Task: estimate the HSE06 result for K3ScH2F4 in C2/m, #12 (remark: doubtful: the cell and its end members may not have kept one structure).
Answer: energy of mixing from K3ScF6 and K3ScH6 in the C2/m structure -2.749 meV/atom